DFT results

crystal  case  theory  remark  result
amorphous Al₂O₃ with 7.2 OH groups/nm²  P atom (bonded to 3 H, and to Al of the surface) of intact adsorbed PH3, θ = 0.90 nm⁻²  HSE06 ΔSCF on r2SCAN+rVV10 geometries  not checked against measurements; one small patch, and a learned potential made the glass; the surface is metastable, as it has a lower form  P 2p3/2 core-level shift with respect to P bound to 3 H atoms in gaseous PH₃ 0.14 eV
bare β-Si3N4(0001)  P atom (in PH2; bonded to 2 H, and to Si of the surface) of reacted PH3 (split into PH2 (on Si) and H (on N)), coverage 0.67 per nm²  r2SCAN ΔSCF on r2SCAN+rVV10 geometries  not checked against measurements; the surface is metastable, as it has a lower form; other products may be lower  P 2p3/2 core-level shift with respect to P bound to 3 H atoms in gaseous PH₃ -2.10 eV; initial-state term of ΔE_B(P 2p3/2) relative to P attached to 3 H in PH₃ gas -0.11 eV; core-hole screening part of the P 2p3/2 CLS relative to P coordinated to 3 H in an isolated PH₃ molecule -1.99 eV
pristine TiN(100)  P atom (bonded to 3 H, and to Ti of the surface) of intact adsorbed PH3, θ = 0.86 nm⁻²  r2SCAN ΔSCF on r2SCAN+rVV10 geometries  not checked against measurements  P 2p3/2 BE shift from P with 3 bonded H neighbors in PH₃ vapor (WF of the adsorbate-free surface added) -2.51 eV; initial-state component of the P 2p3/2 XPS chemical shift with respect to P coordinated by 3 H in gaseous PH₃, after addition of the adsorbate-free substrate's work function 0.70 eV; relaxation contribution to the P 2p3/2 chemical shift relative to P bonded to 3 H in the free PH₃ molecule, after addition of the adsorbate-free substrate's work function -3.21 eV
hydroxylated m-HfO₂(-111) with terminal and bridging OH coverages of 2.3 and 2.3 nm⁻²  P atom (bonded to 3 H, and to Hf of the surface) of intact adsorbed PH3, θ = 0.76 nm⁻²  PBEsol ΔSCF on r2SCAN+rVV10 geometries  not checked against measurements  P 2p3/2 core-level shift with respect to P bound to 3 H atoms in gaseous PH₃ -0.75 eV